First-principles data

Q: What does DFT-r2SCAN give for an O atom (bonded to 2 Ga and 1 Zn; 3.11 Å from the defect) at an O vacancy (charge +2; the missing O was bonded to 3 Ga; nearest metals Ga at 2.7 Å, Ga at 2.7 Å, Ga at 3.3 Å, Zn at 3.3 Å and Ga at 3.3 Å) in amorphous gallium zinc oxide with an atomic Ga:Zn ratio of 2:1 (remark: such values missed their lab check; a learned potential made the glass)?
A: The ¹⁷O quadrupole coupling constant (C_Q) is 5.53 MHz and the electric field gradient asymmetry parameter is 0.53.

Task: estimate the r²SCAN with semicore states result for an O atom (bonded to 1 In, 1 Ga and 2 Zn at 1.82 to 2.12 Å) in amorphous In-Ga-Zn oxide (In:Ga:Zn = 1:1:2) (defect-free, quenched sample 8) (remark: such values missed their lab check; a learned potential made the glass).
Answer: ¹⁷O quadrupole coupling constant (C_Q) -1.63 MHz

Task: estimate the LAK on r²SCAN geometries result for an O atom (bonded to 1 In and 3 Zn; 3.80 Å from the defect) at an O vacancy holding two H (charge +2; as one H on metal and a hydroxyl; the missing O was bonded to 3 In and 1 Zn; nearest metals Zn at 1.7 Å, In at 2.0 Å, In at 2.6 Å, In at 3.0 Å and In at 3.6 Å) in amorphous indium zinc oxide with an atomic In:Zn ratio of 1:3 (remark: such values missed their lab check; a learned potential made the glass).
Answer: ¹⁷O quadrupole coupling constant (C_Q) -2.07 MHz

Q: What does DFT-r2SCAN give for an O atom (bonded to 2 In and 1 Ga; to 2 In and 2 Ga without the defect; 1.69 Å from the defect) at an O vacancy (charge +2; the missing O was bonded to 2 In and 1 Ga; nearest metals In at 1.9 Å, In at 2.3 Å, Ga at 2.6 Å, Ga at 3.1 Å and In at 3.2 Å) in amorphous indium gallium oxide with an atomic In:Ga ratio of 1:1 (remark: such values missed their lab check; a learned potential made the glass)?
A: The ¹⁷O quadrupole coupling constant (C_Q) is -1.63 MHz and the electric field gradient asymmetry parameter is 0.53.

Task: estimate the LAK on r²SCAN geometries result for an O atom (bonded to 3 Zn; 3.58 Å from the defect) at interstitial H (charge +1; as a hydroxyl; nearest metals Zn at 2.3 Å, Zn at 2.4 Å, Zn at 2.5 Å, Ga at 2.8 Å and Zn at 2.8 Å) in amorphous In-Ga-Zn oxide (In:Ga:Zn = 1:3:6) (remark: such values missed their lab check; a learned potential made the glass).
Answer: ¹⁷O quadrupole coupling constant (C_Q) 4.15 MHz

Q: What does DFT-r2SCAN give for an O atom (bonded to 1 In, 1 Ga and 1 Zn; to 1 In, 1 Ga and 2 Zn without the defect; 2.72 Å from the defect) at interstitial H (charge +1; as a hydroxyl; nearest metals Zn at 2.5 Å, In at 2.5 Å, Ga at 2.7 Å, In at 2.7 Å and In at 2.9 Å) in amorphous mixed oxide of indium, gallium and zinc in the atomic proportions 2:1:1 (remark: such values missed their lab check; a learned potential made the glass; includes a lasting rearrangement of the glass)?
A: The ¹⁷O quadrupole coupling constant (C_Q) is 5.79 MHz and the electric field gradient asymmetry parameter is 0.21.

Task: estimate the HSE06 on r²SCAN geometries result for an O atom (bonded to 2 Ga; to 3 Ga without the defect; 3.54 Å from the defect) at an O vacancy holding one H (charge -1; as H on metal; the missing O was bonded to 3 Ga; nearest metals Ga at 1.8 Å, Ga at 1.8 Å, Ga at 2.6 Å, Ga at 3.4 Å and Ga at 3.5 Å) in amorphous indium gallium oxide with an atomic In:Ga ratio of 1:5 (remark: such values missed their lab check; a learned potential made the glass; metals trap two of the electrons, and in HSE06 such forms are almost never as stable as charge +1; includes a lasting rearrangement of the glass; the sign means little, as η is near 1).
Answer: ¹⁷O quadrupole coupling constant (C_Q) -5.49 MHz

Q: What does HSE06 on r²SCAN geometries give for an O atom (bonded to 1 In, 1 Ga and 2 Zn; 3.70 Å from the defect) at interstitial H (charge +1; as a hydroxyl; nearest metals Zn at 2.5 Å, In at 2.7 Å, Zn at 2.7 Å, In at 2.8 Å and In at 3.5 Å) in amorphous In-Ga-Zn oxide (In:Ga:Zn = 2:1:2) (remark: such values missed their lab check; a learned potential made the glass; includes a lasting rearrangement of the glass)?
A: The ¹⁷O quadrupole coupling constant (C_Q) is -2.24 MHz.

Q: What does r²SCAN with semicore states give for an O atom (bonded to 2 In, 1 Ga and 1 Zn at 1.87 to 2.50 Å) in amorphous mixed oxide of indium, gallium and zinc in the atomic proportions 1:2:1 (defect-free, quenched sample 6) (remark: such values missed their lab check; a learned potential made the glass; the sign means little, as η is near 1)?
A: The ¹⁷O quadrupole coupling constant (C_Q) is 2.53 MHz.

Q: What does LAK on r²SCAN geometries give for an O atom (bonded to 3 In and 1 Ga; to 2 In and 1 Ga without the defect; 3.43 Å from the defect) at interstitial H (charge -1; as a hydroxyl; nearest metals In at 2.6 Å, In at 2.6 Å, In at 3.0 Å, In at 3.0 Å and Ga at 3.2 Å) in amorphous indium gallium oxide with an atomic In:Ga ratio of 3:1 (remark: such values missed their lab check; a learned potential made the glass; it may ionize in a larger cell; metals trap two of the electrons, and in HSE06 such forms are almost never as stable as charge +1; includes a lasting rearrangement of the glass)?
A: The ¹⁷O quadrupole coupling constant (C_Q) is -2.36 MHz.

Task: estimate the LAK on r²SCAN geometries result for an O atom (bonded to 2 In and 2 Ga; 2.78 Å from the defect) at interstitial H (charge -1; as H on metal; nearest metals Ga at 1.8 Å, In at 2.0 Å, In at 2.7 Å, Ga at 3.2 Å and In at 3.4 Å) in amorphous indium gallium oxide with an atomic In:Ga ratio of 1:2 (remark: such values missed their lab check; a learned potential made the glass; usually not the lowest form at this charge).
Answer: ¹⁷O quadrupole coupling constant (C_Q) -1.81 MHz

Task: estimate the LAK on r²SCAN geometries result for an O atom (bonded to 4 Zn; 2.64 Å from the defect) at an O vacancy with one H 2.6 Å away (charge -1; as H on metal; the missing O was bonded to 4 Zn; the metals nearest to the vacant site are Zn at 1.5 Å, Zn at 1.6 Å, Zn at 1.8 Å, Zn at 2.1 Å and Zn at 3.5 Å) in amorphous gallium zinc oxide with an atomic Ga:Zn ratio of 1:2 (remark: such values missed their lab check; a learned potential made the glass; metals trap two of the electrons, and in HSE06 such forms are almost never as stable as charge +1).
Answer: ¹⁷O quadrupole coupling constant (C_Q) -3.21 MHz

Q: What does HSE06 on r²SCAN geometries give for an O atom (of a hydroxyl; neighbours Ga at 2.04 Å (which has 5 O), Zn at 2.17 Å (6 O), In at 2.36 Å (5 O); H at 0.972 Å; 0.97 Å from the defect) at interstitial H (charge +1; as a hydroxyl; nearest metals Ga at 2.5 Å, In at 2.5 Å, Ga at 2.8 Å, Zn at 2.9 Å and In at 2.9 Å) in amorphous mixed oxide of indium, gallium and zinc in the atomic proportions 2:1:3 (remark: such values missed their lab check; a learned potential made the glass)?
A: The ¹⁷O quadrupole coupling constant (C_Q) is -6.59 MHz and the electric field gradient asymmetry parameter is 0.60.

Q: What does HSE06 on r²SCAN geometries give for an O atom (bonded to 1 In and 3 Zn; to 1 In and 2 Zn without the defect; 2.19 Å from the defect) at an O vacancy (charge +2; the missing O was bonded to 2 In and 2 Zn; nearest metals In at 2.1 Å, Zn at 2.4 Å, In at 2.6 Å, Zn at 2.8 Å and Zn at 2.8 Å) in amorphous mixed oxide of indium, gallium and zinc in the atomic proportions 5:1:3 (remark: such values missed their lab check; a learned potential made the glass; includes a lasting rearrangement of the glass)?
A: The ¹⁷O quadrupole coupling constant (C_Q) is -0.96 MHz.

Q: What does LAK on r²SCAN geometries give for an O atom (bonded to 4 In; 2.88 Å from the defect) at interstitial H (charge +1; as a hydroxyl; nearest metals Zn at 2.4 Å, In at 2.6 Å, In at 2.7 Å, In at 2.7 Å and Zn at 3.0 Å) in amorphous In-Zn oxide (In:Zn = 2:1) (remark: such values missed their lab check; a learned potential made the glass; includes a lasting rearrangement of the glass)?
A: The ¹⁷O quadrupole coupling constant (C_Q) is 2.27 MHz.

Task: estimate the r²SCAN with semicore states result for an O atom (bonded to 1 In, 1 Ga and 1 Zn at 1.88 to 2.12 Å) in amorphous mixed oxide of indium, gallium and zinc in the atomic proportions 4:1:1 (defect-free, quenched sample 7) (remark: such values missed their lab check; a learned potential made the glass).
Answer: ¹⁷O quadrupole coupling constant (C_Q) 3.35 MHz

Task: estimate the r²SCAN with semicore states result for an O atom (bonded to 1 In, 2 Ga and 1 Zn at 1.86 to 2.22 Å) in amorphous mixed oxide of indium, gallium and zinc in the atomic proportions 3:2:1 (defect-free, quenched sample 4) (remark: such values missed their lab check; a learned potential made the glass).
Answer: ¹⁷O quadrupole coupling constant (C_Q) 2.54 MHz

Task: estimate the LAK on r²SCAN geometries result for an O atom (bonded to 2 Ga and 1 Zn; 3.51 Å from the defect) at interstitial H (charge -1; as a hydroxyl; nearest metals Ga at 2.3 Å, Ga at 2.6 Å, Ga at 2.7 Å, Zn at 3.0 Å and Ga at 3.2 Å) in amorphous gallium zinc oxide with an atomic Ga:Zn ratio of 5:1 (remark: such values missed their lab check; a learned potential made the glass; metals trap two of the electrons; includes a lasting rearrangement of the glass).
Answer: ¹⁷O quadrupole coupling constant (C_Q) 3.98 MHz

Task: estimate the DFT-r2SCAN result for an O atom (bonded to 3 In and 1 Zn; 2.78 Å from the defect) (the higher in coupling of 2 such) at an O vacancy (charge 0; the missing O was bonded to 3 In; nearest metals In at 1.5 Å, In at 1.9 Å, In at 2.7 Å, In at 2.8 Å and Zn at 2.9 Å) in amorphous indium zinc oxide with an atomic In:Zn ratio of 5:1 (remark: such values missed their lab check; a learned potential made the glass).
Answer: ¹⁷O quadrupole coupling constant (C_Q) 2.91 MHz and electric field gradient asymmetry parameter 0.87

Q: What does LAK on r²SCAN geometries give for an O atom (bonded to 2 In, 1 Ga and 1 Zn; 3.05 Å from the defect) at interstitial H (charge -1; as H on metal; nearest metals In at 1.8 Å, Ga at 1.9 Å, In at 2.5 Å, Zn at 2.6 Å and In at 3.2 Å) in amorphous In-Ga-Zn oxide (In:Ga:Zn = 2:3:1) (remark: such values missed their lab check; a learned potential made the glass; usually not the lowest form at this charge)?
A: The ¹⁷O quadrupole coupling constant (C_Q) is 5.35 MHz.

Task: estimate the LAK on r²SCAN geometries result for an O atom (bonded to 4 In; 3.56 Å from the defect) at an O vacancy (charge +2; the missing O was bonded to 4 In; nearest metals In at 2.5 Å, In at 2.5 Å, In at 2.5 Å, In at 2.7 Å and In at 3.5 Å) in amorphous-phase In2O3 (remark: such values missed their lab check; a learned potential made the glass).
Answer: ¹⁷O quadrupole coupling constant (C_Q) -3.04 MHz

Task: estimate the DFT-r2SCAN result for an O atom (bonded to 2 In and 1 Zn; 3.79 Å from the defect) at interstitial H (charge +1; as a hydroxyl; nearest metals In at 2.6 Å, Ga at 2.7 Å, In at 2.7 Å, In at 3.3 Å and In at 3.4 Å) in amorphous mixed oxide of indium, gallium and zinc in the atomic proportions 10:1:1 (remark: such values missed their lab check; a learned potential made the glass; includes a lasting rearrangement of the glass).
Answer: ¹⁷O quadrupole coupling constant (C_Q) 4.64 MHz and electric field gradient asymmetry parameter 0.10

Q: What does LAK on r²SCAN geometries give for an O atom (bonded to 2 Ga and 1 Zn at 1.86 to 2.01 Å) in amorphous gallium zinc oxide with an atomic Ga:Zn ratio of 1:1 (defect-free, quenched sample 3) (remark: such values missed their lab check; a learned potential made the glass)?
A: The ¹⁷O quadrupole coupling constant (C_Q) is -4.68 MHz.

Q: What does LAK on r²SCAN geometries give for an O atom (bonded to 1 In, 1 Ga and 2 Zn; 3.72 Å from the defect) at an O vacancy holding one H (charge -1; as H on metal; the missing O was bonded to 1 Ga and 2 Zn; nearest metals Zn at 1.2 Å, Zn at 1.8 Å, Ga at 1.9 Å, Zn at 3.3 Å and Ga at 3.8 Å) in a-InGaZnO4 at a low density of 5.53 g/cm³ (remark: such values missed their lab check; a learned potential made the glass; it may ionize in a larger cell; metals trap two of the electrons, and in HSE06 such forms are almost never as stable as charge +1)?
A: The ¹⁷O quadrupole coupling constant (C_Q) is -2.83 MHz.

Q: What does HSE06 on r²SCAN geometries give for an O atom (bonded to 2 In and 2 Zn; 3.92 Å from the defect) at interstitial H (charge +1; as a hydroxyl; nearest metals Zn at 2.4 Å, Zn at 2.5 Å, Zn at 2.5 Å, Zn at 2.7 Å and In at 3.2 Å) in amorphous In-Ga-Zn oxide (In:Ga:Zn = 1:1:4) (remark: such values missed their lab check; a learned potential made the glass)?
A: The ¹⁷O quadrupole coupling constant (C_Q) is -1.41 MHz.

Task: estimate the HSE06 on r²SCAN geometries result for an O atom (bonded to 3 In and 1 Zn; 3.38 Å from the defect) at interstitial H (charge -1; as H on metal; nearest metals Zn at 1.6 Å, In at 2.3 Å, In at 2.6 Å, Zn at 3.7 Å and Ga at 3.7 Å) in amorphous mixed oxide of indium, gallium and zinc in the atomic proportions 3:1:1 (remark: such values missed their lab check; a learned potential made the glass; usually not the lowest form at this charge; includes a lasting rearrangement of the glass).
Answer: ¹⁷O quadrupole coupling constant (C_Q) -2.28 MHz

Q: What does LAK on r²SCAN geometries give for an O atom (bonded to 1 In and 3 Zn; 2.97 Å from the defect) at an O vacancy holding one H (charge +1; as H on metal; the missing O was bonded to 2 In and 2 Zn; nearest metals In at 1.8 Å, In at 2.1 Å, Zn at 2.4 Å, Zn at 2.7 Å and Zn at 2.9 Å) in amorphous mixed oxide of indium, gallium and zinc in the atomic proportions 5:1:6 (remark: such values missed their lab check; a learned potential made the glass; includes a lasting rearrangement of the glass; the sign means little, as η is near 1)?
A: The ¹⁷O quadrupole coupling constant (C_Q) is -1.74 MHz.

Task: estimate the HSE06 on r²SCAN geometries result for an O atom (bonded to 3 In and 1 Zn; 3.28 Å from the defect) at interstitial H (charge -1; as a hydroxyl; nearest metals Zn at 2.5 Å, Zn at 2.7 Å, In at 2.8 Å, In at 2.8 Å and In at 3.0 Å) in amorphous In-Zn oxide (In:Zn = 1:1) (remark: such values missed their lab check; a learned potential made the glass; it may ionize in a larger cell; metals trap two of the electrons, and in HSE06 such forms are almost never as stable as charge +1; the sign means little, as η is near 1).
Answer: ¹⁷O quadrupole coupling constant (C_Q) -2.67 MHz

Task: estimate the DFT-r2SCAN result for an O atom (bonded to 1 In and 4 Zn; to 1 In and 3 Zn without the defect; 2.85 Å from the defect) at an O vacancy (charge +2; the missing O was bonded to 1 In and 3 Zn; nearest metals Zn at 1.9 Å, Zn at 2.3 Å, In at 2.3 Å, Zn at 2.6 Å and Zn at 2.9 Å) in amorphous In-Zn oxide (In:Zn = 1:2) (remark: such values missed their lab check; a learned potential made the glass; the sign means little, as η is near 1).
Answer: ¹⁷O quadrupole coupling constant (C_Q) 2.38 MHz and electric field gradient asymmetry parameter 0.95

Q: What does DFT-r2SCAN give for an O atom (bonded to 2 Ga and 1 Zn; to 2 Ga and 2 Zn without the defect; 3.77 Å from the defect) at interstitial H (charge -1; as H on metal; nearest metals Zn at 1.8 Å, In at 1.9 Å, Ga at 2.9 Å, Zn at 2.9 Å and In at 3.1 Å) in amorphous mixed oxide of indium, gallium and zinc in the atomic proportions 1:4:1 (remark: such values missed their lab check; a learned potential made the glass; usually not the lowest form at this charge)?
A: The ¹⁷O quadrupole coupling constant (C_Q) is 5.07 MHz and the electric field gradient asymmetry parameter is 0.13.